Simulation summary

Compound & Symmetry & Case & Functional & Calculated E$_{gap}$ [eV] & expt. \\
\hline
K2Te & Fm-3m & - & HSE06@PBE & 2.85 & - \\
tetragonal BaTiO3 & P4mm & +1.5% biaxial strain in the (001) plane, other dimensions held & DFT (LDA) & 1.74 & unstrained BaTiO3 (tetragonal, P4mm): band gap 3.26 eV (298 K) \\
8H-SiC & - & started as P63mc (form 1) & DFT (LDA) & 1.71 & band gap 2.86 eV (8H, indirect, exciton gap) \\
MnCdS$_2$ & Cm & - & PBE0 & 3.31 & Mn0.5Cd0.5S (alloy): optical gap 2.24 eV (powder, direct-gap plot, (αhν)^2, diffuse reflectance Tauc plot) \\
Al$_2$EuSi$_2$ & P$\bar{3}$m1 & +1.5% uniaxial strain along [0001], other dimensions held & DFT-r2SCAN & 0.00 & - \\
Ti$_5$Hf$_3$Si$_8$ & Pmm2 & at 10 GPa & DFT-r2SCAN & 0.00 & - \\
Mn$_3$Ba$_2$As$_2$O$_2$ & I$\bar{4}$m2 & -3% uniaxial strain along [110] & DFT-HSE06 & 0.00 & - \\
SnGeO$_4$ & Cmmm & +1.5% uniaxial strain along [010] & HSE06@PBE & 2.27 & - \\